First-principles data

a free-standing TiO₂(101) thin film (rutile, P42/mnm, 6 cation layers) (uncapped, biaxial strain: -2%) was studied in r2SCAN on r2SCAN+rVV10 geometries (remark: not checked against measurements; these methods wrongly put other TiO2 phases below rutile), where its energy relative to the bulk rutile (P42/mnm) phase without strain equals 354.9 meV per cation and its energy of the equally strained crystal that it was cut from relative to the bulk rutile (P42/mnm) phase without strain equals 39.3 meV per cation.